Within PBEsol, MoZr2N3 (P-3m1) is found to have a formation energy from the elements of -1.41 eV/atom.

Within rev-vdW-DF2, CdGeO$_{2}$ (Pnma) is found to have a formation energy from the elements of -1.13 eV/atom.

RbAu$_{3}$O$_{2}$ (P-3m1) was studied in MS2 (remark: doubtful: it includes the strain energy of another functional's geometry), where its formation energy from the elements equals -0.18 eV/atom.

Within MACE-MPA-0 (machine-learned potential), CdIn$_{2}$SiO$_{6}$ (I4/m) is found to have a formation energy from the elements of -1.63 eV/atom.

PdNiGeSi (Pm) was studied in r2SCAN (remark: doubtful: it includes the strain energy of another functional's geometry), where its formation energy from the elements equals -0.40 eV/atom.

Within PBE+D3(BJ), Sn$_{2}$S$_{3}$Se (Cm) (Cm ordering, 38% unlike pairs) is found to have a formation energy from the elements of -0.50 eV/atom.

VNbSe$_{2}$S$_{2}$ (P3m1) was studied in rev-vdW-DF2, where its formation energy from the elements equals -0.94 eV/atom.

Within PET-OMat-S (machine-learned potential), K$_{2}$Ge$_{2}$Se$_{5}$ (C2/c) (remark: doubtful: it relaxed to a cell whose proportions differ from the given one's by over 8%) is found to have a formation energy from the elements of -0.68 eV/atom.

Within r2SCAN, Si$_{3}$C$_{2}$Ge (I-4m2) is found to have a formation energy from the elements of 0.28 eV/atom.

Within PBE, MgCoO$_{2}$ (P3m1) (remark: not the ground state) is found to have a formation energy from the elements of -1.65 eV/atom.

Within r2SCAN, ZrNb$_{3}$O$_{8}$ (Pmmm) (remark: doubtful: it includes the strain energy of another functional's geometry) is found to have a formation energy from the elements of -2.86 eV/atom.

Within PW91, Hf8Si7Ge (C2/m) (remark: doubtful: it includes the strain energy of another functional's geometry) is found to have a formation energy from the elements of -0.42 eV/atom.

In experiments on GeO2 (P3221), the formation enthalpy is -132.6 kcal/mol, or -1.917 eV/atom (hexagonal). quartz-type germanium dioxide was studied in PBEsol, where its formation energy from the elements equals -1.63 eV/atom.

PbGe3Se4 (Pm) was studied in PBEsol (remark: doubtful: it includes the strain energy of another functional's geometry), where its formation energy from the elements equals -0.28 eV/atom.

Zr$_{2}$SnSiO$_{8}$ (Pmmm) was studied in r2SCAN+rVV10 (remark: doubtful: it includes the strain energy of another functional's geometry), where its formation energy from the elements equals -2.95 eV/atom.

Cs$_{2}$PbSiO$_{4}$ (P-3m1) was studied in PW91, where its formation energy from the elements equals -1.21 eV/atom.